1. tetragonal Cu2PtNiAl4 (P4/mmm, no. 123): optB88-vdW (remark: doubtful: it includes the strain energy of another functional's geometry) energy of mixing from Pt3NiAl4 and Cu3NiAl4 in the P4/mmm structure -27.56 meV/atom